r²SCAN+rVV10 gives strontium gallium phosphide (Sr3Ga2P4) (#15) a binding energy of a hydrogen-like donor of 26.7 meV, an orbital radius of a hydrogen-like donor of 16.7 Å and a static permittivity that screens a point charge of 16.0.
DFT-r2SCAN gives cerium tantalum oxide (Ce6TaO12) (#148) (remark: the magnetic order is undecided) a net magnetic moment of 0.26 μB/atom.
DFT-r2SCAN gives a (001) slab of niobium nickel silicide (NbNiSi) (#62) (NSP calculation) a work function of 4.12 eV.
DFT-r2SCAN gives BaPd3Ga2 (P6/mmm) a density of 8.56 g/cm³, an energy above competing phases of -53 meV/atom, a cohesive energy of 4.11 eV/atom and a states at Fermi level of 0.22 per eV per atom.
DFT-r2SCAN gives potassium aluminum telluride (KAlTe2) (#140) a shear modulus of 14 GPa and a Young's modulus of 34 GPa.
RPBE gives a (100) slab of magnesium scandium sulfide (MgSc6S8) (#225) (remark: on the ScS side of (100), next to Sc) a barrier to splitting gaseous CO2 in RPBE of 0.15 eV, a barrier to splitting adsorbed CO2 in RPBE of 0.72 eV, a transition-state energy for splitting CO2 in RPBE of 0.15 eV and an energy of CO2's fragments side by side in RPBE of 0.01 eV.
r²SCAN+rVV10 predicts that silver mercury indium telluride (AgHg2InTe4) (#121) has a calculated band gap of 0.00 eV.
DFT-r2SCAN gives the (120) surface of Pd5Zn2As (Pbam) a surface energy of 1.24 J/m2.
r²SCAN+rVV10 predicts that a neutral vacancy on the selenium sublattice (VSe) in SiAs4Se8 (#2) (Se-rich conditions) has a formation energy of 0.33 eV.
DFT-PBEsol gives ruthenium antimonide (RuSb) (#62) a formation energy of -0.12 eV/atom.
r²SCAN+rVV10, against HSE06's band edges predicts that a ruthenium atom occupying a magnesium lattice site (RuMg) in Mg3Se2S (#9) has a defect's donor level, below the conduction-band bottom of 2.45 eV, a defect's acceptor level, above the valence-band top of 2.90 eV and a defect's deepest level, from the nearer band edge of 1.40 eV.
DFT-r2SCAN predicts that the (001) surface of NbMoN2 (Pmmn) has a work function of 3.79 eV.
DFT-r2SCAN predicts that Cu3AsSe2S2 (#5) has a volume of 19.7 Å³/atom.
DFT-r2SCAN predicts that a (201) slab of yttrium germanide (Y3Ge2) (#127) has a surface energy of 1.21 J/m2.
r²SCANh gives cadmium zinc tungsten oxide (CdZn11W12O48) (#5) a volume of 11.0 Å³/atom.
DFT-r2SCAN predicts that a (211) slab of Ta-W-Os compound Ta2WOs (#225) has a work function of 4.12 eV.
DFT-r2SCAN gives lithium calcium nitride (LiCaN) (#62) a Fröhlich coupling α of the electrons of 0.89, a binding of the electrons' large polaron of 58.1 meV, a mass of the electrons' large polaron of 0.378 mₑ, a Fröhlich coupling α of the holes of 2.69, a binding of the holes' large polaron of 180.8 meV and a mass of the holes' large polaron of 4.993 mₑ.
r²SCAN+U, scaled to measurement predicts that petedunnite (CaZnSi2O6) (C2/c) (ion: Mn2+) has an energy of Mn²⁺'s emission from r2SCAN+U of 1.766 eV.
r²SCAN+rVV10 gives Mg2CdZnO4 (I-42m) a shear modulus of 36 GPa and a Young's modulus of 99 GPa.
r²SCAN+rVV10 predicts that a (21-31) slab of Ca-Pd-Cu compound Ca2Pd3Cu (#166) has a work function of 3.32 eV.
r²SCAN+rVV10 gives the Ba-Mg-Al compound Ba2Mg2Al15 (#166) a formation energy of -0.13 eV/atom.
When SnO2 (P42/mnm) is measured, the density is 6.99 g/cm³ and the cohesive energy is 330 kcal/mol (rutile). r²SCAN+rVV10 gives rutile stannic oxide (#136) a density of 6.95 g/cm³, an energy above competing phases of -548 meV/atom and a cohesive energy of 5.01 eV/atom.
DFT-r2SCAN gives the Zr-Ti-Cu compound Zr3TiCu2 (#99) a bulk modulus of 117 GPa.
DFT-r2SCAN gives palladium telluride (Pd3Te8) (#148) a volume of 25.6 Å³/atom.
r²SCANh predicts that HgCa7Si8Te8O48 (#149) has a calculated band gap of 4.66 eV.
DFT-r2SCAN predicts that the Pr-Mg-Rh compound PrMgRh (#62) has a density of 6.72 g/cm³, an energy above competing phases of -52 meV/atom and a states at Fermi level of 0.48 per eV per atom.
the study of doping limits (r²SCAN, against HSE06's band edges) gives Al10Ge2O19 (#36) a n-type doping limit below the conduction-band bottom of 2.24 eV and a p-type doping limit above the valence-band top of 2.16 eV.
the study of doping limits (r²SCAN, against HSE06's band edges) gives CdCN2 (I-42d) a p-type doping limit above the valence-band top of 1.15 eV.
DFT-r2SCAN predicts that Hf2GeSi3 (C2221) has a net magnetic moment of 0.00 μB/atom.
DFT-r2SCAN gives the Ca-Hf-Ti-Al compound CaHf15Ti16Al16 (#164) a calculated band gap of 0.00 eV.
DFT-r2SCAN predicts that the (10-10) surface of Rb2SnSi3O9 (P63/m) has a surface energy of 0.91 J/m2.
DFT-PBEsol gives a (110) slab of Lu-Sc-Ru compound LuScRu2 (#225) a surface energy of 1.97 J/m2.